DD-PBE0 predicts that Mg$_4$ZnCdO$_6$ (space group #5) has a calculated band gap of 4.4 eV. HSE06+D3 gives NbNO2F6 (space group C2/m) (at 1 GPa) a calculated band gap of 6.1 eV. optB88-vdW predicts that Hf$_3$Te$_2$ (space group #139) (uniaxial strain ∥ [100]: +1.5%) has a calculated band gap of 0.0 eV. LDA predicts that NbCu$_3$Al (space group #63) (uniaxial strain ∥ [001]: +1.5%) has a calculated band gap of 0.0 eV. GGA-PBEsol gives Al$_7$P$_2$BiSb$_4$ (space group #160) a calculated band gap of 0.0 eV. HSE predicts that CaPb$_2$S$_3$ (space group #139) has a calculated band gap of 1.5 eV. HSE predicts that Fr$_2$NiH$_4$ (space group #139) has a calculated band gap of 2.5 eV. HSE06@PBE gives Al8PAs3Sb4 (space group C2) (+0.75% uniaxial strain along [010]) a calculated band gap of 1.8 eV.